First-principles data

According to r2SCAN, O substituting for Sb at the Ga core of a 30° Shockley partial in cubic GaSb (gallium antimonide) in F-43m (Burgers vector 1/6⟨112⟩, line along ⟨110⟩, glide plane (111), core structure: glide set, with its core atoms paired along the line, one defect per 17.3 Å of line) has a d_min(O–X) in bulk, X = any neighboring atom, charge state -1 of 1.96 Å and a Löwdin atomic charge on O in the bulk (q = -1) of -0.68 e.
According to r2SCAN, interstitial O at the threading edge (a-type) dislocation in AlN in P63mc (Burgers vector 1/3⟨11-20⟩, line along [0001], glide plane (1-100), core structure: 4 ring, one defect per 10.0 Å of line) has a d_min(O–X) in bulk, X = any neighboring atom, charge state 0 of 1.47 Å, a Löwdin atomic charge on O in the bulk (q = 0) of -0.52 e and a bulk defect relaxation volume (q = 0) of 9.0 Å^3.